Calculated properties

ωB97M-V/SMD//B3LYP-D4 predicts that the aqueous oxidation of the Si-Si bond of SiH2(OH)-Si(SiH3)2GeH3 (a cluster model of SiGe) by HO2⁻ (stepwise oxidative pathway, 1 M etchant, 3 added explicit waters) (remark: this method missed its lab check) has a Gibbs energy barrier at 25 °C (largest rise from the reactants or any minimum reached first) of 24.2 kJ/mol, a log10 of the Eyring rate per bond in s⁻¹ (25 °C, 1 mol/L of etchant) of 8.6 and a log10 of the second-order Eyring rate constant per bond in L mol⁻¹ s⁻¹ (25 °C, dilute limit) of 9.9.
ωB97M-V/SMD//B3LYP-D4 gives aqueous Ge-Si scission with F⁻ as the etching species (GeH(SiH3)2-SiH3 cluster for SiGe) (3 additional explicit water molecules, 1 M etchant, direct pathway without adduct formation) (remark: this method missed its lab check; ωB97M-V's barriers for Ge and SiGe are far above those from measured etch rates) a Gibbs energy barrier at 25 °C (largest rise from the reactants or any minimum reached first) of 173.5 kJ/mol, a log10 of the Eyring rate per bond in s⁻¹ (25 °C, 1 mol/L of etchant) of -17.6 and a log10 of the second-order Eyring rate constant per bond in L mol⁻¹ s⁻¹ (25 °C, dilute limit) of -17.6.